Calculated properties

PBEsol on HSE06 geometries run on α-alumina (space group R-3c), interstitial Rh, charge +1, spin 1, about S6 symmetry, nucleus: Al with 6 O at 1.83 to 1.98 Å, 3.7 Å from the atom with the most spin, mean of 6 alike finished: ²⁷Al quadrupolar coupling constant = -3.59 MHz, spin density integrated over the atom's Voronoi cell = 0.004 electrons
r²SCAN on HSE06 geometries run on wurtzite AlN (space group P63mc), Be on Al's site next to Sc on Al's site, charge 0, spin 1/2, about C1 symmetry, nucleus: Al with 4 N at 1.86 to 1.89 Å, 1.89 Å from the atom with the most spin finished: ²⁷Al quadrupolar coupling constant = 3.98 MHz, spin density integrated over the atom's Voronoi cell = -0.003 electrons